DFT results

Task: estimate the DFT-r2SCAN result for a dilute Mo solute in D024 Pd<sub>3</sub>Zr (remark: it replaces Zr; with a chemical potential of -2.91 eV for the replaced atom).
Answer: ΔH<sub>sol</sub> (elemental solute reference) 0.84 eV

Task: estimate the r²SCAN with HSE06 band edges result for Al-site Be in AlAs (under the most favorable growth conditions for the defect).
Answer: defect formation energy at the valence band maximum (q = 0) 1.06 eV and defect formation energy at the valence band maximum (q = -1) 1.16 eV

Q: What does DFT-r2SCAN give for a neutral Si-site vacancy in cubic Si<sub>7</sub>C (space group #215) (Wyckoff position 4e at (0.22, 0.22, 0.22), Si-rich limit)?
A: The ΔE<sub>f</sub> is 2.30 eV.

Task: estimate the r²SCAN+rVV10 result for a neutral Te-site vacancy in rhombohedral ordered Sn<sub>0.125</sub>Ge<sub>0.875</sub>Te (space group #160) (under Te-rich growth conditions, 3a site at x = 0, y = 0, z = 0.76).
Answer: total magnetic moment change ΔM 0.0 Bohr magnetons